cubic zinc monoselenide, Al at the Zn position (AlZn), charge +1 / HSE / Al–Se distance to the 4 nearest Se neighbors: 2.42 angstrom / Al–Se bond-stretching force constant (4 nearest Se neighbours): 5.7 eV/Å²